reaction AlF* → Al* + F* on Al-terminated D023-ZrAl3(110) by rev-vdW-DF2 (remark: this method puts whole depositions too far uphill) -> ΔE of reaction with adsorbates at infinite separation -0.29 eV